{"formula": "LaMg2Ni3", "sg": "#191", "xc": "r2SCAN", "absorption of a small sphere in water (400 to 700 nm) [μm²/μm³]": 17, "absorption of a small sphere in water (700 to 1350 nm) [μm²/μm³]": 6.6}
{"formula": "Mo3ReBe8", "sg": "P3m1", "xc": "r2SCAN", "absorption of a small sphere in water (400 to 700 nm) [μm²/μm³]": 10, "absorption of a small sphere in water (700 to 1350 nm) [μm²/μm³]": 3.9}
{"formula": "HgAsP", "sg": "#8", "xc": "r2SCAN+rVV10", "absorption of a small sphere in water (400 to 700 nm) [μm²/μm³]": 7.0, "absorption of a small sphere in water (700 to 1350 nm) [μm²/μm³]": 2.3}
{"formula": "LaPt4In", "sg": "F-43m", "xc": "r2SCAN", "absorption of a small sphere in water (400 to 700 nm) [μm²/μm³]": 12, "absorption of a small sphere in water (700 to 1350 nm) [μm²/μm³]": 4.4}
{"formula": "CuAgAuGa", "sg": "#216", "xc": "r2SCAN", "absorption of a small sphere in water (400 to 700 nm) [μm²/μm³]": 25, "absorption of a small sphere in water (700 to 1350 nm) [μm²/μm³]": 1.0}
{"formula": "MgPd6Au2", "sg": "C2/m", "xc": "r2SCAN", "absorption of a small sphere in water (400 to 700 nm) [μm²/μm³]": 19, "absorption of a small sphere in water (700 to 1350 nm) [μm²/μm³]": 4.1}
{"formula": "Ba2Pt3AuBi4", "sg": "P-4m2", "xc": "r2SCAN+rVV10", "absorption of a small sphere in water (400 to 700 nm) [μm²/μm³]": 21, "absorption of a small sphere in water (700 to 1350 nm) [μm²/μm³]": 6.8}
{"formula": "Y3RhGa3Si2", "sg": "#189", "xc": "r2SCAN", "absorption of a small sphere in water (400 to 700 nm) [μm²/μm³]": 9.9, "absorption of a small sphere in water (700 to 1350 nm) [μm²/μm³]": 3.1}
{"formula": "Ba2AgAu4Si3", "sg": "#115", "xc": "r2SCAN", "absorption of a small sphere in water (400 to 700 nm) [μm²/μm³]": 22, "absorption of a small sphere in water (700 to 1350 nm) [μm²/μm³]": 7.3}
{"formula": "ScPt2Cu", "sg": "#139", "xc": "r2SCAN", "absorption of a small sphere in water (400 to 700 nm) [μm²/μm³]": 12, "absorption of a small sphere in water (700 to 1350 nm) [μm²/μm³]": 4.0}
{"formula": "La5Ga2Sn5", "sg": "C2/m", "xc": "r2SCAN", "absorption of a small sphere in water (400 to 700 nm) [μm²/μm³]": 15, "absorption of a small sphere in water (700 to 1350 nm) [μm²/μm³]": 5.1}
{"formula": "MgPd4Zn2Ge", "sg": "#123", "xc": "r2SCAN", "absorption of a small sphere in water (400 to 700 nm) [μm²/μm³]": 31, "absorption of a small sphere in water (700 to 1350 nm) [μm²/μm³]": 3.4}
{"formula": "ScZrGe", "sg": "I4/mmm", "xc": "r2SCAN", "absorption of a small sphere in water (400 to 700 nm) [μm²/μm³]": 14, "absorption of a small sphere in water (700 to 1350 nm) [μm²/μm³]": 5.4}
{"formula": "ordered Zr0.25Ti0.75Se2", "sg": "#166", "xc": "r2SCAN+rVV10", "absorption of a small sphere in water (400 to 700 nm) [μm²/μm³]": 16, "absorption of a small sphere in water (700 to 1350 nm) [μm²/μm³]": 3.0}
{"formula": "AgNiTe4", "sg": "P2/m", "xc": "r2SCAN+rVV10", "absorption of a small sphere in water (400 to 700 nm) [μm²/μm³]": 18, "absorption of a small sphere in water (700 to 1350 nm) [μm²/μm³]": 3.1}
{"formula": "Ca3Ni7Al2", "sg": "R-3m", "xc": "r2SCAN", "absorption of a small sphere in water (400 to 700 nm) [μm²/μm³]": 25, "absorption of a small sphere in water (700 to 1350 nm) [μm²/μm³]": 4.5}
{"formula": "PtIn3", "sg": "#63", "xc": "r2SCAN", "absorption of a small sphere in water (400 to 700 nm) [μm²/μm³]": 10, "absorption of a small sphere in water (700 to 1350 nm) [μm²/μm³]": 3.0}
{"formula": "Yb2Pd6In13", "sg": "#12", "xc": "r2SCAN", "absorption of a small sphere in water (400 to 700 nm) [μm²/μm³]": 15, "absorption of a small sphere in water (700 to 1350 nm) [μm²/μm³]": 3.7}
{"formula": "Ta5Ga2Ge", "sg": "I4/mcm", "xc": "r2SCAN", "absorption of a small sphere in water (400 to 700 nm) [μm²/μm³]": 13, "absorption of a small sphere in water (700 to 1350 nm) [μm²/μm³]": 4.7}
{"formula": "CaIrAuGa2", "sg": "#129", "xc": "r2SCAN", "absorption of a small sphere in water (400 to 700 nm) [μm²/μm³]": 21, "absorption of a small sphere in water (700 to 1350 nm) [μm²/μm³]": 4.4}
{"formula": "Ag5TeO5", "sg": "#12", "xc": "r2SCAN", "absorption of a small sphere in water (400 to 700 nm) [μm²/μm³]": 11, "absorption of a small sphere in water (700 to 1350 nm) [μm²/μm³]": 7.4}
{"formula": "CuZn2", "sg": "#63", "xc": "r2SCAN", "absorption of a small sphere in water (400 to 700 nm) [μm²/μm³]": 16, "absorption of a small sphere in water (700 to 1350 nm) [μm²/μm³]": 1.6}
{"formula": "SrCaGaSi", "sg": "#38", "xc": "r2SCAN", "absorption of a small sphere in water (400 to 700 nm) [μm²/μm³]": 15, "absorption of a small sphere in water (700 to 1350 nm) [μm²/μm³]": 5.5}
{"formula": "La4PtAsS2", "sg": "#10", "xc": "r2SCAN+rVV10", "absorption of a small sphere in water (400 to 700 nm) [μm²/μm³]": 11, "absorption of a small sphere in water (700 to 1350 nm) [μm²/μm³]": 14}